First-principles data

compound	system	method	remark	E_ads for reactive adsorption from the gas phase (negative if exothermic) [eV]
SiH4 on clean Ru(10-10)	coverage 1.09 per nm², reacted: split into SiH (on Ru) and 3 × H (on Ru), 3 Si-H bonds opened	rev-vdW-DF2	the same calculation in r2SCAN+rVV10 missed its lab check	-3.80